Calculations on Y on Zr's site in HfZrO4 (Pc) (net spin 2 μB at charge +1 and 1 μB at charge 0) with r2SCAN (remark: the same atoms are lower as another defect; one charge would lose its carrier to a band; the host also self-traps holes; from an extrapolated curve; such barriers missed their lab check, and real ones can be far lower) yield a classical activation energy for hole capture at charge 0, from the CC diagram of 0.24 eV and a Marcus barrier for valence-band hole capture by the 0 charge state of 0.25 eV. With HSE06, we obtain for N on O's site next to a vacancy of O in bixbyite In2O3 (Ia-3) (net spin 0 μB at charge +3 and 1 μB at charge +2, in a metastable form at charge +2) (remark: one charge is never the lowest (negative U); the pair isn't bound at some charges; depends on the cell's size; from an extrapolated curve; such barriers missed their lab check, and real ones can be far lower) a height of the crossing point above the initial-state minimum in the configuration coordinate diagram, electron capture at q = +3 of 0.00 eV and a non-radiative electron-capture barrier by Marcus theory, starting from charge state +3 of 0.00 eV. Calculations on a Cu$_\text{Ti}$ center in rutile titanium dioxide (P4$_2$/mnm, #136) (net spin 5 μB at charge +2 and 4 μB at charge +1, in a metastable form at charge +1) with DD-r2SCAN (remark: the same atoms are lower as another defect; depends on the cell's size; the host also self-traps holes; from an extrapolated curve; such barriers missed their lab check, and real ones can be far lower) yield a classical activation energy for hole capture at charge +1, from the CC diagram of 0.10 eV and a Marcus barrier for valence-band hole capture by the +1 charge state of 0.10 eV. With HSE06, we obtain for Ti on Hf's site next to a vacancy of O in monoclinic HfO2 (P21/c) (on the O site with 3 Hf neighbours at a mean 2.08 Å, net spin 0 μB at charge +2 and 1 μB at charge +1) (remark: the host also self-traps holes; such barriers missed their lab check, and real ones can be far lower) a classical activation energy for hole capture at charge +1, from the CC diagram of 1.09 eV and a Marcus barrier for valence-band hole capture by the +1 charge state of 1.01 eV. Calculations on Cl on C's site next to vanadium (V, which isn't a vacancy) on Si's site in 4H-SiC (P63mc) (on the quasi-cubic site of C and the quasi-cubic site of Si, net spin 3 μB at charge +1 and 2 μB at charge 0) with HSE06 (remark: the spin is unsure; depends on the cell's size; from an extrapolated curve; such barriers missed their lab check, and real ones can be far lower) yield a classical activation energy for hole capture at charge 0, from the CC diagram of 2.32 eV.